{"formula": "Ge2SeTe", "sg": "Cm", "case": "-1.5% biaxial strain parallel to (001)", "xc": "HSE", "calculated smallest direct gap [eV]": 0.892, "energy relative to the unstrained cell [meV/atom]": 2.283, "mean in-plane stress, positive in tension [GPa]": -0.931}
{"formula": "Pd6AuCu2Sn3", "sg": "Pmmm", "case": "-0.75% biaxial strain in the (010) plane", "xc": "BEEF-vdW", "volume [Å³ per atom]": 16.7}
{"formula": "Nb2CoSi3", "sg": "Cmmm", "xc": "PET-OMat-S (machine-learned potential)", "remark": "without LO-TO splitting", "top optical phonon [cm⁻¹]": 387}
{"formula": "stolzite (PbWO4)", "case": "+0.5% axial strain in the [001] direction", "xc": "r²SCAN", "hole mass (harmonic mean over directions) [m_e]": 1.437, "energy relative to the unstrained cell [meV/atom]": 0.030, "uniaxial stress, positive in tension [GPa]": 0.343}
{"formula": "C5FeO5", "sg": "C2/c", "case": "at 2 GPa", "xc": "optB86b-vdW", "remark": "doubtful", "hole mass (harmonic mean over directions) [m_e]": 5.487}
{"formula": "Mo3VS8", "sg": "P-6m2", "case": "+1.5% biaxial strain in the (0001) plane", "xc": "rev-vdW-DF2", "net moment [μB per atom]": 0.06}
{"formula": "CoPdGe2Si2", "sg": "R-3m", "xc": "r²SCAN", "volume [Å³ per atom]": 15.2}
{"formula": "InAl3SbAs3", "sg": "P3m1", "xc": "PET-MAD-S 1.6 (machine-learned potential)", "lowest optical phonon at the zone centre (negative if imaginary) [cm⁻¹]": 41.15}
{"formula": "MnPt2", "sg": "Pnma", "xc": "r²SCAN", "net moment [μB per atom]": 0.00}
{"formula": "beta-MgMoO4", "sg": "C2/m", "case": "-2.25% biaxial strain parallel to (001)", "xc": "PET-OMAD-S (machine-learned potential)", "energy relative to the unstrained cell [meV/atom]": 7.261, "mean in-plane stress, positive in tension [GPa]": -3.796}
{"formula": "TaW3", "sg": "Immm", "case": "+1.5% biaxial strain in the (100) plane", "xc": "GGA-PBEsol", "volume [Å³ per atom]": 16.4}
{"formula": "CdSnBr6", "sg": "P-3", "xc": "DFT-LDA", "remark": "doubtful: it includes the strain energy of another functional's geometry", "energy of formation [eV per atom]": -0.95}
{"formula": "Ni8Li", "sg": "I4/mmm", "xc": "GGA-PBEsol", "elastic constant C13 [GPa]": 151.1, "elastic constant C33 [GPa]": 267.1, "elastic constant C44 [GPa]": 132.8, "largest spin moment on one atom [μB]": 0.592, "Poisson's ratio (Hill average)": 0.289, "longitudinal speed of sound in a polycrystal [km/s]": 6.069}
{"formula": "ZnSiAs2", "sg": "Pna21", "xc": "HSE", "density [g/cm³]": 4.665, "mean distance to the nearest neighbour [Å]": 2.377, "lattice constant a [Å]": 6.755, "lattice constant b [Å]": 7.919, "lattice constant c [Å]": 6.477, "mean distance from the As site to its 2 nearest neighbours [Å]": 2.360, "experiment": "ZnSiAs2 (chalcopyrite, I-42d): density 4.7 g/cm³"}
{"formula": "Y2Pt4ZnGa3", "sg": "P-4m2", "case": "-1.2% axial strain in the [110] direction", "xc": "r²SCAN", "volume [Å³ per atom]": 18.1}
{"formula": "InB2Al2P5", "sg": "C2221", "xc": "SevenNet-0 (machine-learned potential)", "elastic Debye temperature [K]": 419.7}